According to r2SCAN meta-GGA, the (001) surface of rubidium aluminum phosphide (RbAlP₂) (P2₁2₁2₁) has a surface formation energy of 0.24 J/m².

According to r2SCAN meta-GGA, the (11-22) surface of V2C (P-31m) has a surface formation energy of 3.19 J/m².